DFT results

formula & symmetry & functional & result \\
\hline
TiTaC2 & P4mm & TM & density of states N(E) averaged over approximately E$_{F}$ ± 0.4 eV 0.283 states/eV per atom \\
triclinic TaW$_{3}$S$_{7}$Te & P1 & r2SCAN+D3(BJ) & a 3.255 angstrom; unit-cell edge length b 5.625 angstrom; lattice parameter c 12.99 angstrom \\